First-principles data

Formula, Symmetry, System, Theory, Remark, Result
"amorphous multicomponent oxide with In, Ga and Zn cations in a mole ratio of 1:1:4", -, "O atom (bonded to 1 In, 1 Ga and 2 Zn; 3.21 Å from the defect) at interstitial H (charge -1; as a hydroxyl; nearest metals Zn at 2.5 Å, Zn at 2.5 Å, In at 2.7 Å, Zn at 2.7 Å and Zn at 2.8 Å)", r²SCAN, "not checked against measurements; a learned potential made the glass; metals trap two of the electrons, and in HSE06 such forms are almost never as stable as charge +1; includes a lasting rearrangement of the glass; without the cell's charged background, about 0.2 eV higher per unit of positive charge; with the core hole its sign may differ", "initial-state O 1s core-level binding energy shift relative to the O average in the defect-free film 0.09 eV; O 1s binding energy shift in the initial-state approximation, relative to the same atom without the defect -0.66 eV"
ferroelectric orthorhombic HfO2, -, "yttrium–hydrogen defect pair (Y(Hf)–H(i)), charge -1, spin 1/2, about C1 symmetry, nucleus: H with 1 O at 1.53 Å, 2 Hf at 2.18 to 2.39 Å and 1 Y at 2.39 Å, part of the defect and with the most spin", r²SCAN on HSE06 geometries, this charge is never the stable one; the electron may be partly the host's own, isotropic component of the ¹H hyperfine tensor 812 MHz; T(¹H) (A∥ = A_iso + 2T) 7.77 MHz; ∫(ρ↑ − ρ↓) dV over the atom's Voronoi cell 0.466 electrons
hexagonal SiC, "P63mc, #186", "C substituting for Si at the 90° Si-core basal Shockley partial, 4H polytype, Burgers vector 1/3⟨1-100⟩, line along ⟨11-20⟩, glide plane (0001), core structure: glide set, with the double-period reconstruction, one defect per 12.3 Å of line", r²SCAN, this method missed its lab check in Si, binding energy to the dislocation (positive = attractive) at a Fermi level 0.48 eV above the VBM 1.67 eV; binding energy to the dislocation (positive = attractive) at a Fermi level 2.4 eV above the VBM 1.44 eV
"hydroxylated (101) surface of α-cristobalite SiO2, 4.9 OH nm⁻², all single silanols", -, "reaction O-Sb(OEt)2* → O-Sb(OH)(OEt)* + CH2=CH2 (alkene elimination; following O-H* + Sb(OEt)3 → O-Sb(OEt)2* + EtOH; the grafted Sb is bonded to one O of the surface), 1.63 nm² slab cell", rev-vdW-DF2//r²SCAN+rVV10, not checked against measurements, "E_rxn to fully separated products 1.20 eV; reaction energy to infinitely separated products (best site among those sampled) 0.82 eV; E_rxn, adsorbed final state, no desorption 0.83 eV; energy needed to release the adsorbed product into the gas phase 0.37 eV"
Rh, Fm-3m, "K migration by the vacancy mechanism, on Rh's site, paired with a vacancy of Rh", RPBE on r²SCAN geometries, not checked against measurements, "migration barrier in all three dimensions 1.80 eV; E_saddle,max (solute hops) − E_min (solute–vacancy pair) 0.03 eV; vacancy–solute binding energy, positive for attraction 0.91 eV"
Si-I, -, "gold–sodium defect pair (Au(Si)–Na(i)), charge -1, spin 1/2, about C1 symmetry, nucleus: Si with 3 Si at 2.34 to 2.42 Å, 1 Au at 2.50 Å and 1 Na at 2.77 Å, with the most spin", HSE, -, ∫(ρ↑ − ρ↓) dV over the atom's Voronoi cell 0.272 electrons; PAW-sphere s spin population of the atom 0.024 electrons; l = 1 component of the spin population in the atom's PAW sphere 0.102 electrons
wurtzite AlN, "P63mc, #186", "beryllium–vacancy defect pair (Be(Al)–V(N)), charge +1, spin 1/2, about Cs symmetry, nucleus: N with 4 Al at 1.85 to 1.91 Å, 1.85 Å from the atom with the most spin, mean of 2 alike", PBEsol on HSE06 geometries, -, isotropic part of the nitrogen-14 hyperfine tensor 5.12 MHz; nitrogen-14 anisotropic hyperfine parameter (A∥ − a)/2 1.42 MHz; e²Qq/h (¹⁴N) 0.48 MHz; ∫(ρ↑ − ρ↓) dV over the atom's Voronoi cell 0.028 electrons
N2H4* → NH2NH* + H* on Mo(321) precovered with 1.2 C6H6/nm², -, simulation cell of 1.67 nm² in the surface plane, rev-vdW-DF2, -, "dTS(N-H), breaking bond 1.41 Å; ν_imag of the transition state (magnitude, slab frozen) 1254 cm-1; Bader charge on the adsorbate in the transition state (net) -0.35 e; E_ZPE(TS) − E_ZPE(IS) -0.21 eV"
amorphous indium zinc oxide with an atomic In:Zn ratio of 1:1, -, "O atom (bonded to 3 In; 3.30 Å from the defect) at an O vacancy with one H 2.0 Å away (charge -1; as H on metal; the missing O was bonded to 3 In and 1 Zn; the metals nearest to the vacant site are Zn at 1.5 Å, In at 2.0 Å, In at 2.3 Å, In at 2.8 Å and In at 3.0 Å)", HSE06 on r²SCAN geometries, "such values missed their lab check; a learned potential made the glass; it may ionize in a larger cell; metals trap two of the electrons, and in HSE06 such forms are almost never as stable as charge +1", NQCC C_Q for ¹⁷O 6.05 MHz
P diffusion along the Σ3(111)[1-10] symmetric tilt GB in fcc Ir, -, -, r²SCAN, this method missed its lab check, solute segregation energy from the preferred site in bulk iridium (negative for binding) -0.18 eV
gas-phase reaction between ZrCl4 and GeH3 yielding ZrCl3 and GeH3Cl by abstraction, -, -, r²SCAN-D4//ωB97X-D3(BJ), the same calculation in ωB97M-V missed its lab check on transition metals' reaction enthalpies, ΔrH(298 K) 80.5 kJ mol⁻¹
an O vacancy with added F near the interface of amorphous Al2O3 on β-Ga2O3(-201), -, 1.4 Å into the amorphous Al2O3 from interface 1, HSE, one site in one model; shallow levels aren't counted, stable charge across the gap of β-Ga2O3 1 e